Compound	System	Method	Remark	Pd local moment for q = +1 (PAW sphere) [Bohr magnetons]	Pd local moment for q = 0 (PAW sphere) [Bohr magnetons]
LiNbO3-type TaLiO$_{3}$	Pd at the Li position (Pd$_\text{Li}$)	r2SCAN	the spin is unsure	1.33	0.78